When V3Te4 [C2/m] (+1.5% shear strain between [100] and [010]) is calculated with PBEsol, the average DOS within approximately ±0.2 eV of the Fermi level is 0.746 states/eV per atom, the spin polarization near E_F is 10.69 %, the largest atomic spin magnetic moment is 1.687 μ_B, the strain energy per atom is 0.791 meV/atom and the tangential stress is 0.812 GPa.
We ran v2-sregTM on CrFe3Te4 [P-43m, cubic] (-3% biaxial strain in the (001) plane, other dimensions held) and found that its average DOS within approximately ±0.2 eV of the Fermi level is 1.135 states/eV per atom, its spin polarization near E_F is -68.36 % and its largest atomic spin magnetic moment is 2.186 μ_B.
When F5O2Pd [P1, triclinic] (at 0.5 GPa) is calculated with LDA, the average DOS within approximately ±0.2 eV of the Fermi level is 0.607 states/eV per atom.
When CsCl-type rhodium aluminide (+2% biaxial strain in the (110) plane) is calculated with r²SCAN, the average DOS within approximately ±0.2 eV of the Fermi level is 0.303 states/eV per atom, the average Fermi velocity is 5.340 10⁵ m/s, the strain energy per atom is 12.06 meV/atom and the avg. in-plane stress (+ = tension) is 7.028 GPa.
When In2B3N4As [Imm2] (+1.5% biaxial strain in the (001) plane) is calculated with LDA (remark: doubtful: the k-mesh, or the interpolation on it, may be too coarse), the average DOS within approximately ±0.2 eV of the Fermi level is 0.232 states/eV per atom.
We ran TPSS on Nb2Ru3 [I4/mmm, tetragonal] and found that its average DOS within approximately ±0.2 eV of the Fermi level is 0.755 states/eV per atom.
When PSbTi2 [P63/mmc, hexagonal] is calculated with HSE06, the average DOS within approximately ±0.2 eV of the Fermi level is 0.284 states/eV per atom.
We ran optB88-vdW on Cu2HfRh4Si [P4/mmm, tetragonal] and found that its average DOS within approximately ±0.2 eV of the Fermi level is 0.553 states/eV per atom.
We ran LDA on PtZrSe3Te [Pm] (+0.75% uniaxial strain along [001]) and found that its average DOS within approximately ±0.2 eV of the Fermi level is 0.208 states/eV per atom.
We ran AM05 on W5Sn [Cmmm] and found that its average DOS within approximately ±0.2 eV of the Fermi level is 0.767 states/eV per atom.
We ran PBEsol on AlFeTi [I4mm, tetragonal] and found that its average DOS within approximately ±0.2 eV of the Fermi level is 0.944 states/eV per atom, its average Fermi velocity is 1.596 10⁵ m/s, its spin polarization near E_F is 5.38 % and its largest atomic spin magnetic moment is 0.509 μ_B.
When CuS4Zn3 [P-43m, cubic] is calculated with PBEsol (remark: doubtful: the average over energy may be far from the value at the Fermi level itself, and can even change the other way), the average DOS within approximately ±0.2 eV of the Fermi level is 0.596 states/eV per atom.
We ran vdW-DF2 on Ag3Cl5 [C2/m, monoclinic] (+3% uniaxial strain along [010], other dimensions held) and found that its average DOS within approximately ±0.2 eV of the Fermi level is 0.378 states/eV per atom, its strain energy per atom is 0.708 meV/atom and its σ_uniaxial (tensile > 0) is 0.670 GPa.
When AlCoCuNi [P4mm, tetragonal] (on the lattice of RuNiCuAl) is calculated with vdW-DF-cx, the average DOS within approximately ±0.2 eV of the Fermi level is 1.117 states/eV per atom, the average Fermi velocity is 2.176 10⁵ m/s, the spin polarization near E_F is -65.49 % and the largest atomic spin magnetic moment is 1.659 μ_B.
When LaSn [Cmcm] (+4.5% shear strain between [100] and [010]) is calculated with optB86b-vdW, the average DOS within approximately ±0.2 eV of the Fermi level is 0.850 states/eV per atom and the average Fermi velocity is 3.172 10⁵ m/s.
We ran LDA on As4Ca3Hg2 [C2/m, monoclinic] and found that its average DOS within approximately ±0.2 eV of the Fermi level is 0.134 states/eV per atom.